We ran HSE on Al on the Si site in Ti3Si (titanium silicide) (Cmcm, No. 63) (sublattice concentration 1/8) and found that its substitutional energy is 0.80 eV.
We ran vdW-DF-cx on Cl on the F site in PdPbF6 (palladium lead fluoride) (R-3, No. 148) (sublattice concentration 1/24) (remark: doubtful: it includes the strain energy of another functional's geometry) and found that its substitutional energy is 1.31 eV.
When I on the S site in V5S4 (vanadium sulfide) (I4/m, No. 87) (sublattice concentration 1/12) is calculated with MACE-MPA-0 (machine-learned potential), the substitutional energy is 2.63 eV.
When Si substituting for Al in YGaAl2 (P4/mmm) (1 in 16) is calculated with r²SCAN, the substitutional energy is 0.37 eV.
We ran r²SCAN+D4 on Si on the As site (site 3 of 3) in AlAs6In6P (Imm2, No. 44) (sublattice concentration 1/12) and found that its substitutional energy is 1.80 eV.
When Zr on the Zn site in O4SiZn2-II (sublattice concentration 1/8) is calculated with PET-OMAD-S (machine-learned potential), the substitutional energy is -1.31 eV.
When Ge on the Ga site in intermetallic Au3Ag3Ga (P63/m, No. 176) (sublattice concentration 1/4) is calculated with PET-OMat-S (machine-learned potential), the substitutional energy is 0.46 eV.
When Pb on the Al site (site 1 of 2) in D022 Al3V (sublattice concentration 1/27) is calculated with SevenNet-l3i5 (machine-learned potential), the substitutional energy is 1.78 eV.
We ran optB88-vdW on Sn on the Mn site in MnNiF6 (manganese nickel fluoride) (R-3, No. 148) (sublattice concentration 1/4) and found that its substitutional energy is 0.51 eV.
When Os on the Fe site (next to 1 Fe, 7 Ru and 6 V) in intermetallic V2Ru3Fe3 (R3m, No. 160) (sublattice concentration 1/12) is calculated with OFR2 (remark: doubtful: it includes the strain energy of another functional's geometry), the substitutional energy is 1.46 eV.
When Cr substituting for Au in Au3Cu (Pm-3m) (1 in 24) is calculated with MACE-MPA-0 (machine-learned potential), the substitutional energy is 0.44 eV.
When Mo on the Nb site in FeNbGe2 (iron niobium germanide) (P4/nmm, No. 129) (sublattice concentration 1/8) is calculated with r²SCAN, the substitutional energy is 1.13 eV.